Calculated properties

compound	space group	case	theory	remark	result
YScAg4	P4/mmm	Zr substituting for Y, 1 in 4	optPBE-vdW	-	average DOS within approximately ±0.4 eV of the Fermi level 0.466 states/eV per atom
NiZn6	Cmcm	Al substituting for Zn (next to 2 Ni and 7 Zn), 1 in 24	HSE	-	average DOS within approximately ±0.4 eV of the Fermi level 0.207 states/eV per atom
ZrSnPt₃Se₁₀	P3m1, no. 156	neutral vacancy on the Pt sublattice (V_Pt) (site 2 of 3), supercell of 45 atoms	optB88-vdW	-	average DOS within approximately ±0.4 eV of the Fermi level 0.319 states/eV per atom
CaLaSe₂	I4₁/amd, no. 141	-	GGA-PBEsol	-	average DOS within approximately ±0.4 eV of the Fermi level 0.389 states/eV per atom
MoN	P3m1	Si substituting for Mo, 1 in 18	SG4	-	average DOS within approximately ±0.4 eV of the Fermi level 0.519 states/eV per atom
Ca3Au9Sn2	C2/m	neutral Au vacancy (next to 4 Au and 4 Sn), 28-atom cell	optB88-vdW	-	average DOS within approximately ±0.4 eV of the Fermi level 0.380 states/eV per atom
Pt10GeSi4	C2/m	-	r²SCAN	-	average DOS within approximately ±0.4 eV of the Fermi level 0.250 states/eV per atom
Au₃Cu	Pm-3m, no. 221	Mo atom occupying an Au lattice site (Mo_Au), 1/24 substitution	r2SCAN+D3(BJ)-ATM	-	average DOS within approximately ±0.4 eV of the Fermi level 0.321 states/eV per atom; electron spin polarization in an energy window around EF -4.96 %; total magnetization of the cell 3.272 μ_B; largest atomic spin magnetic moment 2.373 μ_B
WAl₅	C2/c, no. 15	Ta atom occupying a W lattice site (Ta_W), 1/6 substitution	HSE	-	average DOS within approximately ±0.4 eV of the Fermi level 0.190 states/eV per atom
NbWMo₂Se₈	Cm, no. 8	-	GFN1-xTB (tight binding)	-	average DOS within approximately ±0.4 eV of the Fermi level 0.465 states/eV per atom
ScZr₅Rh₆	Cmmm, no. 65	-	r²SCAN	-	average DOS within approximately ±0.4 eV of the Fermi level 0.860 states/eV per atom
TiMoC	I4₁md, no. 109	-	HISS	-	average DOS within approximately ±0.4 eV of the Fermi level 0.421 states/eV per atom
FePd₂Au	P4/mmm, no. 123	neutral vacancy on the Fe sublattice (V_Fe), supercell of 32 atoms	r²SCAN	-	average DOS within approximately ±0.4 eV of the Fermi level 0.576 states/eV per atom; electron spin polarization in an energy window around EF -54.61 %; total magnetization of the cell 27.63 μ_B; largest atomic spin magnetic moment 3.378 μ_B
Sc₃AsTe	P2₁/m, no. 11	Bi atom occupying a Sc lattice site (Bi_Sc) (12-fold site), 1/18 substitution	HSE	-	average DOS within approximately ±0.4 eV of the Fermi level 0.500 states/eV per atom
Cu₂CdSnSeTe₃	Cm, no. 8	P atom occupying a Te lattice site (P_Te) (site 2 of 2), P doping level: 8.33%	GGA-PBEsol	-	average DOS within approximately ±0.4 eV of the Fermi level 0.276 states/eV per atom
Ti2In2N	R-3m	neutral N interstitial, 35-atom cell	HSE	-	average DOS within approximately ±0.4 eV of the Fermi level 0.340 states/eV per atom
CaMg₂Pd₉	P4/mmm, no. 123	Ni atom occupying a Pd lattice site (Ni_Pd) (site 3 of 4), 1/18 substitution	GGA-PBEsol	-	average DOS within approximately ±0.4 eV of the Fermi level 0.861 states/eV per atom; electron spin polarization in an energy window around EF -6.80 %; total magnetization of the cell 1.063 μ_B; largest atomic spin magnetic moment 0.539 μ_B
ScTi₂VO₆	R3, no. 146	neutral vacancy on the Ti sublattice (v_Ti) (site 2 of 2), supercell of 40 atoms	HSE	-	average DOS within approximately ±0.4 eV of the Fermi level 0.044 states/eV per atom; electron spin polarization in an energy window around EF 67.03 %; total magnetization of the cell 12 μ_B; largest atomic spin magnetic moment 2.129 μ_B
CaTl₃	Pm-3m, no. 221	neutral vacancy on the Tl sublattice (V_Tl), supercell of 32 atoms	DFT-LDA	doubtful	average DOS within approximately ±0.4 eV of the Fermi level 0.613 states/eV per atom
Sr₂NiZn₃Ga₄	C222, no. 21	Hg atom occupying a Ga lattice site (Hg_Ga) (site 1 of 3), 1/12 substitution	r²SCAN	-	average DOS within approximately ±0.4 eV of the Fermi level 0.448 states/eV per atom
Nb₆Si₅	C2/c, no. 15	neutral vacancy on the Nb sublattice (V_Nb) (5-fold site), supercell of 44 atoms	BEEF-vdW	-	average DOS within approximately ±0.4 eV of the Fermi level 0.543 states/eV per atom
CaRuRhC₂	I-4m2, no. 119	Mn atom occupying a Ru lattice site (Mn_Ru), 1/5 substitution	HSE	-	average DOS within approximately ±0.4 eV of the Fermi level 0.224 states/eV per atom
HfPd2Te6	P-3m1	Pt substituting for Pd, 1 in 8	HSE06+D3(BJ)	-	average DOS within approximately ±0.4 eV of the Fermi level 0.342 states/eV per atom
W₂Co₃CuNi₂	C2, no. 5	-	GGA-PBEsol	-	average DOS within approximately ±0.4 eV of the Fermi level 0.706 states/eV per atom; ΔH_mix relative to W₂Co₃Ni₃ (R32) and W₂Co₃Cu₃ (R32) -9.422 meV per atom